Simulation summary

formula, symmetry, functional, result
monoclinic PuO2(SeO3), P2_1/m, r2SCAN+rVV10, electron mass (along a) 8.0 m_e
orthorhombic intermetallic V2CoNi6, Fmmm, DFT (r2SCAN), "electrons per atom (filled shells, V 3d) 3.9; band centre from the Fermi level (filled shells, V 3d) -2.66 eV; electrons per atom (filled shells, Co 3d) 7.8; band centre from the Fermi level (filled shells, Co 3d) -2.67 eV; electrons per atom (filled shells, Ni 3d) 8.8; band centre from the Fermi level (filled shells, Ni 3d) -2.24 eV"